First-principles data

crystal & symmetry & case & theory & remark & result \\
\hline
Hf₃Au₂CuAl₃ & P31m, #157 & neutral Au_Al center, 27-atom cell & r2SCAN+SOC & - & density of states within about 0.4 eV of the Fermi level 0.344 states/eV per atom \\
Ag4In & I4/m & - & PET-MAD-S 1.6 (machine-learned potential) & - & energy of formation 0.0 eV per atom \\
As4Te3S3 & Cm & - & r2SCAN+D3(BJ) & doubtful & mean electron mass 0.27 electron masses \\
HgGaAlTe4 & I-4 & Ag substituting for Hg, 1 in 5 & HSE06 & - & calculated widest gap near the Fermi level 1.888 eV; calculated gap between filled and empty levels 0.000 eV \\
K₂Na₂Ag₂SbBi & Pm, #6 & - & PBEsol & - & energy of formation -0.3 eV per atom \\
Ag2SnTe3 & Cmc21 & (100) surface, 20.2 Å film & r2SCAN & - & ionization potential 5.0 eV \\
SrSiO3 & Pna21 & (010) surface, 5.6 Å film & r2SCAN+D3(BJ)-ATM & - & electron affinity 1.1 eV \\
Ba₆Pt₂PdAu & R3, #146 & - & r2SCAN & - & density of states within about 0.4 eV of the Fermi level 0.601 states/eV per atom \\
B2NP & Pmc21 & (110) surface, 12.5 Å film & HSE06 & - & surface energy 0.4 J/m² \\
MgHg₂Zn₂Se₅ & I4̄m2, #119 & - & PBEsol+D3(BJ) & doubtful: it includes the strain energy of another functional's geometry & energy of formation -0.5 eV per atom \\
SrNiCuSi(112̄0) & R3m, #160 & 10.1 Å film & LDA & - & calculated band gap 0.0 eV \\
MgScNi & - & (001) film, about 8 Å thick (on the ordered crystal's own axes) & MS-PBEl & - & work function 3.5 eV \\
NaTl₃Br₄ & Cmmm, #65 & Te_Br center (next to 2 Na and 4 Tl), 6.25% Te & HSE06 & - & calculated widest gap near the Fermi level 2.016 eV; calculated gap between filled and empty levels 0.000 eV \\
Y₃PtPd₂Sn₃ & P6̄2m, #189 & - & PBEsol & - & volume 21 Å³ per atom \\
Cd₂HgO₃(101̄0) & R3̄m, #166 & 3.9 Å film & r2SCAN & - & mean distance to the nearest neighbour 2.072 Å; distance between the film's outermost nuclei 4.950 Å; shortest distance between two atoms 1.939 Å \\
Ta₈CaPd₇ & Cm, #8 & middle pair & r2SCAN & - & interaction energy of the pair (negative for attraction) -0.361 eV \\
TaRhCu₄ & F4̄3m, #216 & Pt_Rh center, 1 in 4 & PBEsol & - & substitution energy -0.4 eV \\
LiTcF6 & Fm-3m & - & r2SCAN+D3(BJ)-ATM & doubtful: the average over energy may be far from the value at the Fermi level itself, and can even change the other way & density of states within about 0.4 eV of the Fermi level 0.996 states/eV per atom \\
SbTeBr & P3m1, #156 & As_Te center, 1 in 9 & MS1 & doubtful: it includes the strain energy of another functional's geometry & substitution energy 1.0 eV \\
Ti2FeCoSb2 & R3m & neutral Sb vacancy (next to 1 Co and 3 Fe), 24-atom cell & PBEsol+DMFT & - & largest lasting moment of a d shell in the paramagnet 1.194 μB; largest instantaneous moment of a d shell 2.050 μB \\
RuPtNi2Al2 & P4mm & neutral Pt-on-Al antisite (8-fold site), 24-atom cell, from the pure elements & PBEsol & - & defect formation energy 0.9 eV \\
YMnVSi2 & I-4m2 & (100) surface, 7.6 Å film & r2SCAN & doubtful & surface energy 2.0 J/m² \\
RbNbAsO₅Cl(100) & P4/nmm, #129 & 6.7 Å film & HSE03 & - & electron affinity 3.0 eV \\
Ag₄CuIn & Amm2, #38 & - & PET-MAD-S 1.6 (machine-learned potential) & - & bulk modulus 84 GPa \\
Mn2Ni5Ge & Pbam & - & BEEF-vdW & - & density of states within about 0.4 eV of the Fermi level 0.559 states/eV per atom; spin polarisation near the Fermi level -19.70 %; largest spin moment on one atom 3.399 μB \\
RbK₅P₂ & P3m1, #156 & - & r2SCAN+D3(BJ)-ATM & doubtful & hole mass (harmonic mean over directions) 1.775 m_e \\
BaLaAgO₄ & I4mm, #107 & - & mBEEF & - & density of states within about 0.4 eV of the Fermi level 0.219 states/eV per atom \\
CaMg₂S₃ & P3̄m1, #164 & - & r2SCAN & - & energy of formation -1.9 eV per atom \\
PtPd₃Se₈ & C2/m, #12 & neutral Se_Pd center (site 2 of 2), 36-atom cell & r2SCAN+rVV10 & - & density of states within about 0.4 eV of the Fermi level 0.331 states/eV per atom \\
Ti₄Cu₃O₁₂ & Im3̄, #204 & - & optB88-vdW & - & density of states within about 0.4 eV of the Fermi level 0.299 states/eV per atom \\
PdNiCu & I4mm, #107 & - & MACE-MPA-0 (machine-learned potential) & - & bulk modulus 155 GPa \\
Ge₈S₃Se₄Te & Pm, #6 & - & HSE06 & - & calculated widest gap near the Fermi level 1.356 eV; calculated gap between filled and empty levels 1.356 eV \\